First-principles data

We ran r²SCAN+rVV10 on the reaction Cl* + BuSH → SBu* + HCl (BuSH = butanethiol) on Cu(100), with half a layer of Cl in fourfold hollows (c(2×2)) (surface cell area 1.01 nm²) and found that its transition-state Bader charge of the reacting Cl atom is -0.45 e, its transition-state Bader charge of the reacting S atom is -0.40 e and its transition-state Bader charge of the reacting H atom is 0.35 e.
We ran r²SCAN+rVV10 on the etch step *NbOCl2 + *Cl → NbOCl3(g) (the Nb is an adatom, and takes Cl from the terrace) on Nb(110) with 4.9 Cl per nm² on its terrace (1.23 nm² cell) and found that its transition-state Bader charge of the reacting Cl atom is -0.73 e.
We ran r²SCAN+rVV10 on the reaction MoOCl4 → MoOCl3* + Cl* at a full inhibitor layer of acetylacetone (enol) (bound by Hacac → C5H7O2* + ½ H2; 3.3 per nm²) on bare Mo(110) surface (surface cell area 1.54 nm²) (remark: an unconfirmed saddle) and found that its transition-state Bader charge of the reacting Cl atom is -0.64 e.
We ran r²SCAN+rVV10 on the etch step *WCl + *Cl → WCl2(g) (the W is an adatom, and takes Cl from the terrace) on W(110) with 0.9 Cl/nm² on the terrace (1.13 nm² supercell) and found that its transition-state Bader charge of the reacting Cl atom is -0.66 e.
When the reaction C3H7Cl2OSi* + H2O → C3H8Cl2OSi + OH* at a full inhibitor layer of trichloro(propyl)silane (bound by Si(nPr)Cl3 + H* → SiC3H7Cl2* + HCl; 2.5 per nm²) on amorphous HfO₂ with 6.7 OH/nm² (surface cell area 1.19 nm²) is calculated with r²SCAN+rVV10 (remark: one patch of a glass that a learned potential made), the transition-state Bader charge of the reacting Cl atom is -0.79 e and the transition-state Bader charge of the reacting H atom is 0.65 e.
We ran r²SCAN+rVV10 on the etch step *TaCl3 + *Cl → TaCl4(g) (the Ta is an adatom, and takes Cl from the terrace) on Ta(110) with 4.9 Cl/nm² on the terrace (1.23 nm² supercell) and found that its transition-state Bader charge of the reacting Cl atom is -0.70 e.
When the ligand transfer Cl* + Hhfac → hfac* + HCl, which hands hfac to a top Mg atom (originally bonded to 5 Cl) on MgCl2(10-14) (1.56 nm² cell) is calculated with r²SCAN+rVV10 (remark: the saddle may be that of another motion), the transition-state Bader charge of the reacting Cl atom is -0.33 e, the transition-state Bader charge of the reacting H atom is 0.34 e and the transition-state Bader charge of the reacting O atom is -1.27 e.
We ran r²SCAN+rVV10 on the etch step *RuO + *Cl → RuOCl(g) (the Ru is an adatom, and takes Cl from the terrace) on Ru(0001) with 4.0 Cl per nm² on its terrace (1.01 nm² cell) and found that its transition-state Bader charge of the reacting Cl atom is -0.47 e.
We ran r²SCAN+rVV10 on the reaction TiCl4 → TiCl3* + Cl* at a full inhibitor layer of acetylacetone (enol) (bound by Hacac → C5H7O2* + ½ H2; 3.4 per nm²) on bare TiN(100) (1.78 nm² cell) and found that its transition-state Bader charge of the reacting Cl atom is -0.69 e.